With r²SCAN, we obtain for CdPb4SeTe4 (Imm2, No. 44) a Debye temperature (elastic) of 161.4 K.